Calculated properties

When the reaction Al(C2H5)2(dmap)* → Al(C2H5)(dmap)* + C2H5* on Al-terminated θ-CuAl2(001) (dmap: 1-dimethylamino-2-propoxide) is calculated with harmonic transition-state theory on RPBE//rev-vdW-DF2, the log10 of the forward rate constant in s⁻¹ at 200 °C is 7.3, the log10 of the forward rate constant in s⁻¹ at 300 °C is 8.2, the log10 of the forward rate constant in s⁻¹ at 400 °C is 8.9, the common logarithm of the rate constant of the back reaction in s⁻¹ per site, at 300 °C and unit coverages is 2.7 and the log10 of the reactive sticking probability at 300 °C is -10.0.
We ran r²SCAN with half a core hole on an O atom (neighbours Ga at 1.82 Å (which has 4 O), Ga at 1.85 Å (4 O), Zn at 2.02 Å (5 O)) in amorphous In-Ga-Zn-O (In:Ga:Zn = 1:4:1) (defect-free quenched configuration #6, spectral broadening 1 eV, measured ZnO peak used as the energy calibration standard) (remark: such values missed their lab check; a learned potential made the glass) and found that its leading-edge position of the O K-edge XAS at σ_abs = 0.25 Mb is 532.59 eV, its normalized first moment of the O K-edge XAS spectrum over 528–548 eV is 539.47 eV, its 1st peak energy in O K-XANES (of 2 peaks) is 535.5 eV and its O K-edge NEXAFS peak energy (2nd peak out of 2) is 538.3 eV.